Calculated properties

Within rev-vdW-DF2, the surface reaction (CH₃)₃CNH₂(ads) + O(ads) → CH₃C(CH₂)(CH₃)NH₂(ads) + OH(ads) on Ru(0001) (remark: this method missed its lab check) is found to have a barrier height from the separately adsorbed reactants of 1.46 eV.
Within optB88-vdW//rev-vdW-DF2, the surface reaction CH₂CH(ads) + O(ads) → C₂H₂(ads) + OH(ads) on Ir(111) (remark: the same calculation in rev-vdW-DF2 missed its lab check) is found to have a barrier height from the separately adsorbed reactants of 1.29 eV.
Within rev-vdW-DF2, the reaction Rh(Cp)* + O* → Rh* + cyclo[CH(O)CHCHCHCH]* on Rh(111) (remark: this method missed its lab check; the saddle is only one stage's, and another may be higher; DFT didn't follow the whole path) is found to have a barrier height from the separately adsorbed reactants of 2.18 eV.
the reaction MoO2Cl2* + BH2* → MoO2Cl* + BH2Cl* on Mo(111) was studied in rev-vdW-DF2 (remark: this method missed its lab check; the saddle has no imaginary mode on a rigid slab; the barrier may be too low, as DFT didn't follow the whole path; the saddle is mainly another motion than the bond's breaking), where its barrier height from the separately adsorbed reactants equals 1.61 eV.
the reaction Al(CH3CH(CH2)CH3)3* + TiF4* → Al(CH3CH(CH2)CH3)3F* + TiF3* on Al-terminated Al3Ti(110) was studied in optB88-vdW//rev-vdW-DF2 (remark: the same calculation in rev-vdW-DF2 missed its lab check; the saddle is only one stage's, and another may be higher; DFT didn't follow the whole path), where its barrier height from the separately adsorbed reactants equals 1.25 eV.
Within rev-vdW-DF2, the reaction CH3CH(CH3)NC(CH3)NC(CH2)CH3* + O* → CH3CH(CH3)NC(CH3)NC(CH2)CH2* + OH* on Cu(111) (remark: this method missed its lab check) is found to have a barrier height from the separately adsorbed reactants of 0.38 eV.
Within rev-vdW-DF2, the reaction Ta(N(CH3)2)5* + H* → Ta(N(CH3)2)4* + HN(CH3)2* on Si-terminated TaSi2(10-12) (remark: this method missed its lab check; the saddle is only one stage's, and another may be higher; DFT didn't follow the whole path) is found to have a barrier height from the separately adsorbed reactants of 0.53 eV.
Within RPBE//rev-vdW-DF2, the surface reaction CH₃CCH₂(ads) + O(ads) → CH₃CCH(ads) + OH(ads) on W(110) (remark: a lower path, on which other bonds change too, may exist) is found to have a barrier height from the separately adsorbed reactants of 1.33 eV.